Relaxed structures from a DFT study of the reaction O-H* + Ti(NMe2)4 → O-Ti(NMe2)3* + HNMe2 (first ligand exchange) on 4H-SiC(0001), with one OH on each top Si atom

They can include metastable forms and reference structures, such as a clean host or a free molecule. Learned potentials proposed many of the starting structures, and made any amorphous part.

A slab (C54H41N3O12Si48Ti), relaxed in r2SCAN+rVV10 with the first 36 atoms held:
159
Lattice="10.6518 0 0 -5.3259 9.2248 0 0 0 30" pbc="T T F"
H 0 0 6
H 5.326 0 6
H 2.663 1.538 6
H 7.989 1.538 6
H 0 3.075 6
H 5.326 3.075 6
H -2.663 4.613 6
H 2.663 4.613 6
H 0 6.15 6
H 5.326 6.15 6
H -2.663 7.688 6
H 2.663 7.688 6
C 0 0 7.098
C 5.326 0 7.098
C 2.663 1.537 7.098
C 7.989 1.537 7.098
C 0 3.075 7.098
C 5.326 3.075 7.098
C -2.663 4.612 7.098
C 2.663 4.612 7.098
C 0 6.15 7.098
C 5.326 6.15 7.098
C -2.663 7.687 7.098
C 2.663 7.687 7.098
Si 3.551 0 7.729
Si 8.877 0 7.729
Si 0.888 1.537 7.729
Si 6.214 1.537 7.729
Si -1.775 3.075 7.729
Si 3.551 3.075 7.729
Si 0.888 4.612 7.729
Si 6.213 4.612 7.729
Si -1.775 6.15 7.729
Si 3.551 6.15 7.729
Si -4.438 7.687 7.729
Si 0.888 7.687 7.729
C 8.878 0.001 9.62
C 0.886 1.536 9.617
C 6.216 1.537 9.616
C -1.776 3.076 9.616
C 3.55 3.073 9.617
C 0.888 4.611 9.614
C 6.213 4.613 9.616
C -1.777 6.151 9.618
C 3.551 6.151 9.614
C -4.439 7.69 9.619
C 0.889 7.686 9.616
C -1.774 9.224 9.615
Si 5.328 -0.001 10.241
Si 2.661 1.533 10.245
Si 7.992 1.539 10.249
Si -0.002 3.074 10.246
Si 5.327 3.073 10.243
Si -2.664 4.613 10.247
Si 2.663 4.614 10.241
Si 0.001 6.146 10.243
Si 5.326 6.151 10.245
Si -2.665 7.69 10.248
Si 2.664 7.688 10.245
Si 0 0.002 10.255
C -0.002 0.003 12.146
C 2.659 1.53 12.127
C 7.995 1.541 12.137
C -0.001 3.076 12.125
C 5.327 3.07 12.126
C 2.664 4.617 12.119
C 7.987 4.614 12.13
C 0.001 6.143 12.125
C 5.325 6.15 12.129
C -2.666 7.692 12.133
C 2.665 7.69 12.129
C 0.002 9.222 12.122
Si 1.777 3.076 12.749
Si -0.886 7.681 12.749
Si 1.768 0 12.789
Si 7.103 0.003 12.756
Si -0.879 1.549 12.789
Si 4.434 1.532 12.753
Si 7.102 3.077 12.764
Si -0.889 4.606 12.77
Si 4.438 4.608 12.753
Si -3.551 6.154 12.763
Si 1.776 6.152 12.758
Si 4.44 7.687 12.771
C 4.438 1.521 14.641
C 1.791 3.08 14.61
C 4.446 4.598 14.64
C -0.882 7.677 14.628
C 1.762 0.002 14.71
C 7.11 0.006 14.653
C -0.873 1.561 14.69
C 7.104 3.079 14.664
C -0.893 4.608 14.658
C -3.552 6.16 14.654
C 1.778 6.155 14.658
C 4.441 7.678 14.668
Si 8.008 1.548 15.248
Si 2.676 4.602 15.239
Si 2.674 7.691 15.242
Si 0.002 9.206 15.236
Si 10.621 0.005 15.333
Si 2.667 1.558 15.254
Si 0.049 3.108 15.344
Si 5.33 3.052 15.25
Si -2.658 4.625 15.27
Si -0.008 6.141 15.252
Si 5.33 6.129 15.254
Si -2.651 7.691 15.266
O 10.396 0.001 16.944
O 7.996 1.512 16.935
O 2.745 1.655 16.909
O 5.431 2.95 16.906
O 0.281 3.273 16.925
O 2.751 4.606 16.894
O -2.673 4.7 16.926
O 5.392 5.998 16.901
O -0.032 6.127 16.914
O -2.547 7.725 16.92
O 2.717 7.746 16.94
O 0.038 9.129 16.884
H 1.928 2.072 17.245
H 1.919 4.223 17.242
H -0.062 5.194 17.219
H -0.815 8.833 17.245
H 7.125 1.798 17.268
H 4.604 2.621 17.295
H 7.092 4.933 17.252
H 4.585 5.632 17.295
H -2.153 6.911 17.272
H 1.844 7.53 17.312
H -0.457 2.343 18.077
Ti 9.061 0.002 18.302
H -4.335 7.759 18.373
H 1.205 0.966 19.05
N -0.693 1.874 18.986
H 5.433 0.824 19.144
H 8.364 3.228 19.103
H 0.59 7.742 19.079
H 6.718 2.031 19.226
N 7.383 0.025 19.311
C 5.974 7.594 19.387
H 2.206 7.149 19.516
C 6.407 1.055 19.594
C 0.608 1.662 19.637
H 5.947 6.511 19.575
N 4.66 8.178 19.605
H 1.144 2.615 19.718
C -1.482 2.86 19.734
C 1.491 7.959 19.672
H -0.854 3.716 20.003
H -3.949 8.024 20.091
H 0.467 1.25 20.637
H 8.764 2.417 20.646
H 6.252 1.153 20.68
H 1.19 7.936 20.731
C 4.293 8.013 20.999
H 4.155 6.951 21.249
H 3.381 8.556 21.233
H 5.098 8.386 21.649

A slab (C54H41N3O12Si48Ti), relaxed in r2SCAN+rVV10 with the first 36 atoms held:
159
Lattice="10.6518 0 0 -5.3259 9.2248 0 0 0 30" pbc="T T F"
H 0 0 6
H 5.326 0 6
H 2.663 1.538 6
H 7.989 1.538 6
H 0 3.075 6
H 5.326 3.075 6
H -2.663 4.613 6
H 2.663 4.613 6
H 0 6.15 6
H 5.326 6.15 6
H -2.663 7.688 6
H 2.663 7.688 6
C 0 0 7.098
C 5.326 0 7.098
C 2.663 1.537 7.098
C 7.989 1.537 7.098
C 0 3.075 7.098
C 5.326 3.075 7.098
C -2.663 4.612 7.098
C 2.663 4.612 7.098
C 0 6.15 7.098
C 5.326 6.15 7.098
C -2.663 7.687 7.098
C 2.663 7.687 7.098
Si 3.551 0 7.729
Si 8.876 0 7.729
Si 0.888 1.537 7.729
Si 6.214 1.537 7.729
Si -1.775 3.075 7.729
Si 3.551 3.075 7.729
Si 0.888 4.612 7.729
Si 6.214 4.612 7.729
Si -1.775 6.15 7.729
Si 3.551 6.15 7.729
Si -4.438 7.687 7.729
Si 0.888 7.687 7.729
C 3.551 0.001 9.616
C 0.89 1.536 9.619
C 6.213 1.538 9.617
C -1.774 3.074 9.613
C 3.549 3.077 9.618
C 0.888 4.613 9.618
C 6.214 4.611 9.616
C 3.55 6.149 9.617
C -1.772 6.152 9.616
C 0.888 7.689 9.62
C 6.213 7.685 9.617
C 3.551 9.222 9.616
Si 5.324 0.004 10.249
Si 2.668 1.538 10.249
Si 7.99 1.535 10.24
Si 0 3.074 10.242
Si 5.323 3.074 10.249
Si -2.661 4.614 10.239
Si 5.325 6.146 10.246
Si 0.004 6.151 10.25
Si -2.663 7.688 10.242
Si 5.326 9.223 10.245
Si 2.662 4.615 10.252
Si 2.662 7.684 10.251
C 5.323 0.005 12.135
C 2.672 1.538 12.135
C 7.99 1.535 12.117
C -0.001 3.072 12.124
C 5.323 3.075 12.131
C -2.659 4.615 12.115
C 2.66 4.615 12.138
C 5.323 6.143 12.128
C 0.005 6.152 12.138
C -2.664 7.689 12.123
C 2.661 7.683 12.138
C 5.325 9.222 12.13
Si 7.102 3.077 12.744
Si 1.776 0.002 12.756
Si 7.1 0.002 12.759
Si 4.448 1.545 12.793
Si 9.761 1.536 12.757
Si 1.776 3.073 12.755
Si -0.886 4.612 12.753
Si 4.434 4.606 12.783
Si 1.778 6.147 12.795
Si 7.1 6.149 12.751
Si -0.891 7.69 12.761
Si 4.439 7.679 12.761
C 1.775 0.001 14.649
C 7.1 0.008 14.643
C 1.774 3.063 14.635
C 7.115 3.08 14.603
C -0.878 4.605 14.647
C 7.101 6.145 14.637
C -0.898 7.686 14.648
C 4.454 1.547 14.717
C 9.764 1.532 14.66
C 4.427 4.602 14.673
C 1.778 6.149 14.718
C 4.441 7.674 14.65
Si 2.662 1.538 15.245
Si 7.982 1.557 15.242
Si 0.014 3.068 15.232
Si -2.656 4.602 15.232
Si -2.672 7.679 15.246
Si 5.377 3.104 15.349
Si 2.659 4.578 15.327
Si -0.015 6.145 15.272
Si 5.321 6.133 15.259
Si 2.674 7.708 15.271
Si 0.006 9.208 15.275
Si 5.324 9.21 15.253
O 2.551 1.534 16.93
O 7.997 1.631 16.9
O 0.09 3.052 16.924
O 5.629 3.232 16.931
O 2.567 4.356 16.936
O -2.584 4.591 16.888
O 5.357 6.129 16.916
O -0.098 6.168 16.921
O -2.664 7.728 16.909
O 2.782 7.86 16.919
O 0.076 9.075 16.931
O 5.343 9.159 16.899
H 7.17 2.06 17.212
H 7.248 4.175 17.231
H 5.332 5.203 17.228
H -0.308 8.241 17.247
H 4.561 8.693 17.246
H 2.277 0.661 17.26
H -0.698 2.625 17.306
H -0.865 5.698 17.282
H -3.439 7.291 17.295
H 2.065 8.405 17.279
H 4.444 3.026 18.077
Ti 1.851 3.217 18.298
H 1.984 6.18 18.337
H 4.256 0.951 19.029
H 9.642 1.28 19.035
N 3.92 3.019 18.986
H 4.123 5.109 19.123
H 2.39 0.153 19.233
H -4.637 8.91 19.231
N 1.028 1.768 19.324
C 1.634 5.994 19.345
H -0.706 2.972 19.49
H 0.698 6.549 19.498
C 1.41 0.407 19.633
C -0.38 1.941 19.649
N 1.427 4.574 19.577
C 4.373 1.81 19.684
C 4.398 4.219 19.687
H 5.49 4.183 19.788
H 5.437 1.898 19.93
H 2.368 6.393 20.061
H 3.806 1.663 20.605
H 1.455 0.254 20.723
H -0.579 1.694 20.702
H 3.954 4.278 20.681
C 1.056 4.369 20.964
H 1.031 3.312 21.214
H 0.075 4.815 21.182
H 1.779 4.866 21.627

A slab (C54H41N3O12Si48Ti), relaxed in r2SCAN+rVV10 with the first 36 atoms held:
159
Lattice="10.6518 0 0 -5.3259 9.2248 0 0 0 30" pbc="T T F"
H 0 0 6
H 5.326 0 6
H 2.663 1.538 6
H 7.989 1.538 6
H 0 3.075 6
H 5.326 3.075 6
H -2.663 4.613 6
H 2.663 4.613 6
H 0 6.15 6
H 5.326 6.15 6
H -2.663 7.688 6
H 2.663 7.688 6
C 0 0 7.098
C 5.326 0 7.098
C 2.663 1.537 7.098
C 7.989 1.537 7.098
C 0 3.075 7.098
C 5.326 3.075 7.098
C -2.663 4.612 7.098
C 2.663 4.612 7.098
C 0 6.15 7.098
C 5.326 6.15 7.098
C -2.663 7.687 7.098
C 2.663 7.687 7.098
Si 3.551 0 7.729
Si 8.877 0 7.729
Si 0.888 1.537 7.729
Si 6.214 1.537 7.729
Si -1.775 3.075 7.729
Si 3.551 3.075 7.729
Si 0.888 4.612 7.729
Si 6.213 4.612 7.729
Si -1.775 6.15 7.729
Si 3.551 6.15 7.729
Si -4.438 7.687 7.729
Si 0.888 7.687 7.729
C 3.551 0 9.616
C 8.878 0.002 9.618
C 0.887 1.536 9.617
C 6.215 1.537 9.616
C -1.776 3.076 9.617
C 3.551 3.074 9.616
C 0.888 4.61 9.615
C 6.212 4.613 9.617
C -1.777 6.151 9.616
C 3.551 6.152 9.616
C -4.439 7.687 9.618
C 0.889 7.686 9.616
Si 2.662 1.536 10.247
Si 7.99 1.539 10.247
Si -0.001 3.073 10.245
Si 5.326 3.073 10.245
Si -2.664 4.615 10.245
Si 2.664 4.613 10.241
Si -0.001 6.148 10.241
Si 5.325 6.151 10.249
Si -2.664 7.689 10.247
Si 2.665 7.69 10.248
Si 0.002 9.224 10.244
Si -5.326 9.224 10.25
C 2.662 1.537 12.131
C 7.991 1.541 12.131
C -0.001 3.07 12.129
C 5.326 3.071 12.128
C -2.665 4.617 12.128
C 2.666 4.615 12.12
C -0.001 6.145 12.12
C 5.325 6.15 12.135
C -2.664 7.692 12.131
C 2.666 7.692 12.132
C 0.002 9.222 12.126
C 5.326 9.222 12.136
Si 1.772 0.003 12.778
Si 7.102 0.007 12.766
Si 4.438 1.53 12.761
Si 9.765 1.53 12.773
Si 1.777 3.08 12.754
Si 7.101 3.08 12.762
Si -0.89 4.608 12.757
Si 4.439 4.608 12.761
Si -3.551 6.157 12.767
Si 1.774 6.152 12.75
Si -0.886 7.682 12.756
Si 4.44 7.688 12.779
C 1.782 3.09 14.639
C -0.887 4.601 14.65
C 1.777 6.156 14.63
C -0.879 7.672 14.64
C 1.775 0.01 14.677
C 7.109 0.016 14.66
C 4.444 1.521 14.653
C 9.768 1.526 14.667
C 7.105 3.089 14.653
C 4.444 4.599 14.654
C -3.546 6.166 14.662
C 4.445 7.682 14.68
Si 0.012 3.064 15.248
Si 2.672 4.629 15.249
Si 0.013 6.133 15.247
Si 2.672 1.555 15.255
Si 8.001 1.556 15.274
Si 5.337 3.057 15.257
Si -2.654 4.628 15.26
Si 5.336 6.138 15.265
Si -2.644 7.703 15.269
Si 2.667 7.691 15.257
Si -5.324 9.221 15.337
Si 0.012 9.204 15.259
O 2.745 1.679 16.911
O 8.061 1.653 16.925
O 0.156 3.045 16.891
O 5.436 2.978 16.911
O -2.574 4.69 16.916
O 2.756 4.696 16.903
O 0.117 6.058 16.902
O 5.436 6.056 16.919
O -2.438 7.735 16.901
O 2.673 7.664 16.896
O 0.068 9.116 16.913
O 0.01 0.009 16.96
H 2 2.219 17.228
H 7.28 2.106 17.283
H 4.641 2.586 17.305
H 7.255 5.033 17.299
H 1.976 5.132 17.283
H -0.687 5.687 17.298
H 4.606 5.739 17.313
H 1.822 7.936 17.269
H -0.727 8.674 17.259
H -0.524 2.554 17.377
H -3.163 7.958 17.527
H 7.618 0.11 18.658
Ti 5.343 9.185 18.834
H 3.142 0.428 19.225
H 1.125 3.538 19.171
H -3.097 6.202 19.182
H 2.131 2.089 19.266
N -3.716 8.209 19.349
H 5.819 6.42 19.448
N 0.063 1.748 19.527
H 1.89 7.797 19.453
H -1.628 8 19.455
H -1.204 3.427 19.614
C 2.443 8.742 19.558
C 1.247 2.571 19.677
C -3.848 6.805 19.712
C -2.411 8.718 19.737
N 3.849 8.506 19.793
H 8.646 1.879 19.905
C -1.089 2.436 20.081
H 7.325 0.059 20.408
H 1.445 2.77 20.741
H -3.692 6.654 20.79
H -2.339 8.878 20.821
H 3.678 6.871 21.128
C 4.071 7.898 21.091
H -0.978 2.595 21.164
H 5.132 7.863 21.341
H 3.563 8.475 21.876
